r2SCAN gives monoclinic NiIrZn (#12) an absorption cross section per unit volume of a small sphere in water from 400 to 700 nm of 15 μm²/μm³ and an absorption cross section per unit volume of a small sphere in water from 700 to 1350 nm of 3.4 μm²/μm³.
r2SCAN gives Ti6MoZn5 (Cmmm) an absorption cross section per unit volume of a small sphere in water from 400 to 700 nm of 12 μm²/μm³ and an absorption cross section per unit volume of a small sphere in water from 700 to 1350 nm of 4.1 μm²/μm³.